Calculations on cubic MgYCo4 (space group F-43m, no. 216) with HSE12s (remark: doubtful) yield a minimum optical phonon frequency ω_min at the Γ point (imaginary modes negative) of -335.2 1/cm. With DFT-PBEsol, we obtain for hexagonal Nb4B2SnSb (space group P-6m2, no. 187) (remark: without LO-TO splitting) a highest Γ-point phonon frequency of 635 1/cm. Calculations on rhombohedral SrCaS2 (space group R-3m, no. 166) with AM05 yield a Debye temperature (elastic) of 383.3 K. With DFT-HSE06, we obtain for tetragonal CsPb2F5 (space group I4/mmm, no. 139) (under uniaxial strain of +0.8% in the [100] direction) a calculated band gap Eg of 4.82 eV. With HSE12, we obtain for monoclinic Mg2Zn2SnPbO8 (space group C2/m, no. 12) (in the unit cell of Mg2Zn2SnGeO8) a calculated band gap Eg of 3.82 eV. With DFT-r2SCAN, we obtain for hexagonal TiSiC2 (space group P63mc, no. 186) a lattice parameter a of 3.228 Å, a lattice parameter c of 10.37 Å, a calculated density of 3.549 g/cm³ and a mean nearest-neighbor separation of 1.916 Å. With MACE-MPA-0 (machine-learned potential), we obtain for orthorhombic Sr2CoRuFe2Si4 (space group C222, no. 21) a G_VRH of 57.40 GPa, an E_VRH of 137.2 GPa, a ν_VRH of 0.196, a polycrystalline P-wave velocity of 5.324 km/s, a vt (polycrystal) of 3.276 km/s and a Debye temperature (elastic) of 415.6 K. With DFT-PBEsol, we obtain for rhombohedral Ga5Al2P3Sb4 (space group R3m, no. 160) (+3% equibiaxial strain in (0001)) a V/N of 26.0 Å³/atom. Calculations on hexagonal Mo2GeN (space group P63/mmc, no. 194) with TM yield a V/N of 12.7 Å³/atom. Calculations on monoclinic MnHgSeTe (space group Cm, no. 8) with DFT (LDA) yield a calculated band gap Eg of 0.00 eV. With DFT-PBEsol, we obtain for trigonal BaMgAu2Al2 (space group P-3m1, no. 164) a density of states within about 0.2 eV of the Fermi energy of 0.448 states/eV per atom, a G_VRH of 31.72 GPa, an E_VRH of 81.86 GPa, an elastic stiffness constant C11 of 135.9 GPa, an elastic stiffness constant C12 of 57.82 GPa and an elastic stiffness constant C13 of 30.25 GPa. With HSE12, we obtain for orthorhombic SnSi5Ge4 (space group Imm2, no. 44) a V/N of 22.3 Å³/atom. With DFT-HSE06, we obtain for tetragonal Ba2IrAuN (space group P4/mmm, no. 123) a minimum optical phonon frequency ω_min at the Γ point (imaginary modes negative) of 33.90 1/cm. Calculations on tetragonal VWCo2Sb2 (space group P-4m2, no. 115) with MACE-MPA-0 (machine-learned potential) yield an elastic stiffness constant C44 of 41.59 GPa, a ν_VRH of 0.353, a polycrystalline P-wave velocity of 4.723 km/s, a vt (polycrystal) of 2.249 km/s and a Debye temperature (elastic) of 294.4 K. With PET-MAD-S 1.6 (machine-learned potential), we obtain for triclinic WMo2 (space group P-1, no. 2) a V/N of 15.9 Å³/atom. With r2SCAN+SOC, we obtain for trigonal In7SnPb (space group P312, no. 149) a calculated band gap Eg of 0.00 eV.